DFT results

r2SCAN predicts that Ti₆Rh₂MnCo₃ (I4mm) (remark: doubtful) has an energy of formation of -0.54 eV/atom.
r2SCAN predicts that Mg3ZnO4 (Cmmm) (-2% biaxial strain in the (001) plane) has an energy relative to the unstrained cell of 9.842 meV/atom and a mean in-plane stress, positive in tension of -8.426 GPa.
PBEsol predicts that Sc₃InO (Pmmm) has a volume of 17.5 Å³/atom.
LDA+U gives K₂InCoO₄ (Cm) a largest spin moment on one atom of 1.895 μB.
LDA predicts that alpha-Sr₂VO₄ (I4/mmm) (+3% biaxial strain in the (001) plane) has a density of states within about 0.2 eV of the Fermi level of 0.460 states/eV per atom, a spin polarisation near the Fermi level of 74.32 % and a largest spin moment on one atom of 0.525 μB.
HSE06 gives KNaCu₂Se₂ (P-3m1) an energy of formation of -0.81 eV/atom.
MS-B86bl predicts that Ba₂SrCaTe₄ (I4/mmm) (remark: doubtful) has a mean electron mass of 0.39 m_e.
WC gives AgZr6Al (P4/mmm) a density of states within about 0.2 eV of the Fermi level of 0.943 states/eV per atom.